Calculated properties

formula & system & functional & remark & result \\
\hline
Si(100)-(2×1), with one Cl on each dimer atom & etch step (*Si)2(*SiCl)SiCl + Cl(g) → Si-Cl-Si, with the radical bridging the two atoms whose bond has parted (Cl• breaking the Si-Si dimer bond; doped with As; As in place of a subsurface Si, two bonds from the site), 1.18 nm² cell & r2SCAN+rVV10 & for very heavy doping, and the dopant's effect is uncertain by about 0.1 eV & bond length d_Si–Cl in the product for the bond formed in the reaction 2.24 Å \\
slab of Si0.5Ge0.5(100) with OH and H bonded to the Si and Ge atoms of each dimer, respectively, on alternating sides of the row & etch step (*Ge)2(*GeH)Si(OH) + HCl(g) → (*Ge)(*GeH)SiCl(OH) + *GeH (HCl breaking the Si-Ge back bond), at the Si that starts bonded to O at 1.66, Ge at 2.38, Ge at 2.39 and Ge at 2.46 Å, whose 2.39 Å bond breaks, 1.22 nm² cell & r2SCAN+rVV10 & one random arrangement of the alloy & bond length d_Si–Cl in the product for the bond formed in the reaction 2.07 Å; bond length d_Ge–H in the product for the bond formed in the reaction 1.54 Å \\